{"compound": "In3AlP2As2", "space_group": "Amm2", "method": "hybrid DFT (HSE06)", "computed band gap E_g [eV]": 1.29}
{"compound": "ordered In0.4Al0.6P", "space_group": "I-4m2", "system": "3 GPa", "method": "DFT (r2SCAN)", "computed band gap E_g [eV]": 1.64}
{"compound": "CsScSeTe", "space_group": "R3m", "method": "optB88-vdW", "computed band gap E_g [eV]": 0.83}
{"compound": "RbHS", "space_group": "Cmcm", "system": "at 3 GPa, started as Cmcm", "method": "hybrid DFT (HSE06)", "computed band gap E_g [eV]": 4.46}